DFT results

Crystal, Theory, Remark, Log10 of the desorption rate constant in s⁻¹ (200 °C), Log10 of the desorption rate constant in s⁻¹ (300 °C), Log10 of the desorption rate constant in s⁻¹ (400 °C)
CH3F adsorbed on the Rh(100) surface, detailed balance with unit sticking on optB88-vdW//rev-vdW-DF2, the same calculation in rev-vdW-DF2 missed its lab check on binding energies, 11.4, 11.8, 12.0